DFT results

rev-vdW-DF2 run on the reaction TiBr4* + H* → TiBr3* + HBr* on Si/Ti-terminated C54-TiSi2(131) (axes a < b < c) (remark: this method missed its lab check; probably too high; only an estimate, as no saddle converged) finished: activation barrier from the separately adsorbed reactants = 1.33 eV
optB88-vdW//rev-vdW-DF2 run on Si₂H₆(a) + Cl(a) → SiH₃SiH₂(a) + HCl(a) on Mo₃Si(110) (Si-terminated) (remark: the same calculation in rev-vdW-DF2 missed its lab check; an adsorbate has partly split) finished: activation barrier from the separately adsorbed reactants = 0.59 eV
rev-vdW-DF2 run on the reaction CH2C(CH2)CH2O* + O* → CH2C(CH)CH2O* + OH* on Ru(10-15) (remark: this method missed its lab check) finished: activation barrier from the separately adsorbed reactants = 1.63 eV
RPBE//rev-vdW-DF2 run on *C₂H₅ + *O → *C₂H₄ + *OH on Ir(211) finished: activation barrier from the separately adsorbed reactants = 1.47 eV
r2SCAN+rVV10//rev-vdW-DF2 run on *CH₃C(O)CHO + *O → *CH₃C(O)CO + *OH on Cu(111) (remark: the same calculation in rev-vdW-DF2 missed its lab check) finished: activation barrier from the separately adsorbed reactants = 1.33 eV
optB88-vdW//rev-vdW-DF2 run on RuCl₂(CO)₃(ad) + SiH₃(ad) → RuCl(CO)₃(ad) + SiH₃Cl(ad) on RuSi(110) (CsCl prototype, Ru/Si termination) (remark: the same calculation in rev-vdW-DF2 missed its lab check; a lower path, on which other bonds change too, may exist; a much lower path may exist) finished: activation barrier from the separately adsorbed reactants = 1.57 eV
r2SCAN+rVV10//rev-vdW-DF2 run on reaction H2O* + O* → 2 OH* on Al-terminated θ-CuAl2(001) (remark: the same calculation in rev-vdW-DF2 missed its lab check; the top lies below the separated reactants or products) finished: activation barrier from the separately adsorbed reactants = -0.03 eV
r2SCAN+rVV10//rev-vdW-DF2 run on Si₃H₈* + Br* -> SiH₃SiH₂SiH₂* + HBr* step on the Si-terminated tetragonal WSi₂(112) slab (remark: the same calculation in rev-vdW-DF2 missed its lab check) finished: activation barrier from the separately adsorbed reactants = 1.36 eV